Simulation summary

A N_{i} center in BN in F-43m, No. 216 (charge +1, spin 1, about D2d symmetry, nucleus: B with 4 N at 1.55 to 1.59 Å, 2.87 Å from the atom with the most spin, mean of 8 alike) was studied in HSE06 (remark: in a test radical the isotropic part was over 25% off the all-electron value), where its principal ¹¹B hyperfine value (smallest in size) equals -0.58 MHz, its principal ¹¹B hyperfine value (middle in size) equals -0.78 MHz, its principal ¹¹B hyperfine value (largest in size) equals 1.56 MHz and its core-polarization part of the isotropic ¹¹B hyperfine coupling equals 0.06 MHz.